Simulation summary

PBEsol predicts that orthorhombic CoNiB<sub>2</sub> [Amm2] has a volume of 7.7 Å³ per atom.

r2SCAN gives hexagonal ZrNbGaC [P-6m2] (P-6m2 order with 33% unlike pairs) a density of states within about 0.4 eV of the Fermi level of 0.334 states/eV per atom.